Simulation summary

* adsorbate-free Cu(111), surface Cu atom (bonded to 9 Cu, and to Al of the adsorbate; level with the adsorbate-free surface's top heavy atom; one of 2 alike) beside intact adsorbed AlMe3, 1.14 nm⁻² coverage: PBEsol ΔSCF on r2SCAN+rVV10 geometries (remark: its lab check passed, but had no case like this) core-level Cu 2p3/2 binding energy (from the Fermi level, calibrated to one measured line) 932.73 eV, core-level Cu 2p3/2 binding-energy shift (relative to the substrate's own line) -0.08 eV